Computed values

[PBEsol at r2SCAN's lattice] AlN, Al_i, charge state -1, C1 symmetry (remark: the structure may be metastable in r2SCAN; the structure changed as it relaxed): bond length Al-N (the shortest at the defect) = 1.839 Å